DFT results

At the SevenNet-l3i5 (machine-learned potential) level, SnHfGeSiO$_{8}$ [Pmmm] shows a Debye temperature from elastic constants of 582.1 K. According to PBEsol, Ni$_{2}$AsBi [P$\bar{6}$m2] has a Debye temperature from elastic constants of 244.2 K.